When MgGeTe2 (R-3m) is calculated with DFT-PBEsol (remark: doubtful: the gap is so narrow that the bands may be inverted), the hole conductivity effective mass (directional harmonic mean) is 0.590 m0.

When I₆LaNa₂Rb (R3) is calculated with r2SCAN+D3(BJ) (remark: doubtful), the hole conductivity effective mass (directional harmonic mean) is 3.884 m0.

When BaCaY4O8 (F-43m) is calculated with BEEF-vdW, the hole conductivity effective mass (directional harmonic mean) is 1.862 m0, the VRH shear modulus G is 38.29 GPa, the Hill-averaged Young's modulus is 102.2 GPa, the highest Γ-point phonon frequency of the simulation cell is 560.0 cm⁻¹, the mixing enthalpy with respect to Fd3̄m BaY₂O₄ and Fd3̄m CaY₂O₄ is 9.719 meV atom⁻¹ and the Poisson's ratio νH in the Hill approximation is 0.335.

We ran DFT-PBEsol on CdZn2S3 (I-4m2) (+0.75% biaxial strain in the (001) plane) and found that its hole conductivity effective mass (directional harmonic mean) is 0.342 m0, its strain energy Es is 0.468 meV atom⁻¹ and its average in-plane stress (σxx + σyy)/2 (tensile > 0) is 0.552 GPa.